Computed values

DFT (PBE) run on GaTaO₄ (Cmc2₁), +2% (010) biaxial strain finished: strain energy per atom = 5.035 meV per atom, half-trace of the in-plane stress tensor (compression negative) = 3.213 GPa
Stillinger-Weber (force field) run on ordered Hg₀.₅Cd₀.₅Se (P3m1), under +3% shear between [1-100] and [0001] finished: strain energy per atom = 1.743 meV per atom, shear stress τ = 0.666 GPa
BLYP run on 2H-Si₀.₅Ge₀.₅, +2.4% axial strain in the [11-20] direction finished: strain energy per atom = 5.269 meV per atom, stress along the uniaxial loading direction (positive for tension) = 2.993 GPa
PET-OMat-S (machine-learned potential) run on ordered AlAs₀.₅Sb₀.₅ (C222), -3% axial strain in the [100] direction finished: strain energy per atom = 4.517 meV per atom, stress along the uniaxial loading direction (positive for tension) = -1.739 GPa
PET-MAD-S 1.6 (machine-learned potential) run on Cu₆SeS₅ (P3m1), under +1.5% shear between [0001] and [1-100] finished: strain energy per atom = 0.103 meV per atom, shear stress τ = 0.164 GPa
PET-OMat-S (machine-learned potential) run on ordered InSb₀.₂₅P₀.₇₅ (P-43m), +0.8% (001) biaxial strain finished: strain energy per atom = 0.835 meV per atom, half-trace of the in-plane stress tensor (compression negative) = 0.575 GPa
PBE+D3(BJ) run on TlGaSeTe (P-6m2), -0.75% axial strain in the [1-100] direction finished: strain energy per atom = 0.263 meV per atom, stress along the uniaxial loading direction (positive for tension) = -0.287 GPa
PBE+D3(BJ) run on ZrTiS2Se2 (P3m1), -4.5% biaxial strain in the (0001) plane finished: strain energy per atom = 41.42 meV per atom, half-trace of the in-plane stress tensor (compression negative) = -7.024 GPa